Formula	Space group	Case	Functional	Average electron effective mass [m_0]
HfNI	R-3m	sheet, 2 layers	PBE+D3(BJ)	0.73